Simulation summary

Task: estimate the BEEF-vdW result for a phosphorus dopant on an arsenic site (PAs) (site 1 of 2) in Sc4As3Te (space group P63/mmc, hexagonal) (1 in 18).
Answer: density of states within about 0.4 eV of the Fermi energy 0.325 states/eV per atom

Q: What does PBEsol give for a neutral missing palladium atom (VPd) (site 4 of 5) in ZnPd14Sc (space group P4/mmm, tetragonal) (32-atom cell, from the pure elements)?
A: The formation enthalpy is 1.4 eV.

Task: estimate the SOGGA result for a neutral Zr interstitial in BaZrIr (space group P4/nmm) (24-atom cell, from the pure elements) (remark: doubtful: it includes the strain energy of another functional's geometry).
Answer: formation enthalpy 2.4 eV

Q: What does r2SCAN give for a vanadium dopant on a tantalum site in a sheet of TaHf2S3Se3 (14.3% V) (remark: doubtful)?
A: The vacuum work function is 5.1 eV.

Task: estimate the PBEsol+DMFT result for Cr2NiS4(001) (space group C2/m, monoclinic) (10.3 Å film).
Answer: largest long-lived d-shell local moment in the paramagnetic state 2.325 μB and max. d-shell μ_inst 2.803 μB

Q: What does PBEsol give for In2Au3Pd(001) (space group C2/m, monoclinic) (8.9 Å film)?
A: The mean nearest-neighbour distance is 2.779 Å, the extent of the slab's atomic coordinates along the surface normal is 6.934 Å and the shortest nearest-neighbor distance is 2.743 Å.

Task: estimate the r2SCAN result for a sulfur dopant on an iodine site (SI) (site 2 of 4) in RaI4 (space group P-1, triclinic) (1 in 24).
Answer: substitutional energy 1.6 eV

Q: What does PBEsol give for SrGeF6 (space group R-3m)?
A: The electron effective mass is 0.58 m0.

Task: estimate the PET-MAD-S 1.6 (machine-learned potential) result for a bromine dopant on a chlorine site (BrCl) in Ac2NOCl (space group P3m1, trigonal) (1 in 9).
Answer: substitutional energy 0.6 eV

Q: What does PBEsol give for Fe substituting for Co in SrCo2Ga9 (space group P6/mmm) (1 in 4)?
A: The density of states within about 0.4 eV of the Fermi energy is 0.251 states/eV per atom.

Task: estimate the TASK result for a neutral missing uranium atom (VU) in MnUO4 (space group Imma, orthorhombic) (24-atom cell).
Answer: total magnetization of the cell 14 μB and maximum local spin moment 3.561 μB

Q: What does r2SCAN give for a (100) film of Zr4N5 (about 11 Å thick, with O for the outermost N)?
A: The density of states within about 0.2 eV of the Fermi energy is 0.249 states/eV per atom.

Task: estimate the PET-OMat-S (machine-learned potential) result for a neutral Al interstitial in Al6PAs5 (space group P-4m2) (48-atom cell, from the pure elements).
Answer: formation enthalpy 3.0 eV

Q: What does r2SCAN give for Sc4CSe2S (space group Cmmm)?
A: The mean atomic volume is 18 Å^3/atom.

Task: estimate the PBEsol result for a neutral missing scandium atom (VSc) (site 1 of 2) in Al2Sc3YN6 (space group C2/m, monoclinic) (36-atom cell, from the pure elements).
Answer: formation enthalpy 9.7 eV

Task: estimate the r2SCAN result for CoRuCaSi2 (space group I-4m2, tetragonal).
Answer: lattice parameter a 4.028 Å and cell length c 9.801 Å

Q: What does MACE-MPA-0 (machine-learned potential) give for MgCuSiO4 (space group Imma)?
A: The mean atomic volume is 10 Å^3/atom.

Q: What does r2SCAN give for CrBa3N3 (space group P63/m, hexagonal)?
A: The mean atomic volume is 23 Å^3/atom.

Q: What does LDA give for Mo substituting for Cu in chalcopyrite CuGaSe2 (space group I-42d) (1 in 8)?
A: The theoretical occupied-unoccupied gap is 0.000 eV.

Task: estimate the PBEsol result for a neutral missing bromine atom (VBr) (next to 3 Ge) in a sheet of PbGe2Br6 (27-atom cell).
Answer: thickness excluding van der Waals radii 3.509 Å, average displacement of first-nearest-neighbor atoms away from the defect site -0.165 Å and greatest distance moved by any host atom 0.405 Å

Q: What does r²SCAN+D3(BJ)-ATM give for the (10-10) surface of Ti2SnO6 (space group P-31m) (13.0 Å film)?
A: The E_vac − E_VBM is 6.8 eV.

Q: What does r2SCAN give for the (001) surface of TiTa2Ge6 (space group C222) (13.5 Å film)?
A: The density of states within about 0.2 eV of the Fermi energy is 0.636 states/eV per atom.

Task: estimate the r2SCAN result for SnPd6Mg5 (space group P2/m, monoclinic).
Answer: lattice parameter a 4.523 Å, lattice constant b 6.307 Å and cell length c 7.027 Å

Task: estimate the r2SCAN result for Ga2In2BAs5(100) (space group I-4m2, tetragonal) (7.9 Å film).
Answer: surface energy γ 0.6 J/m^2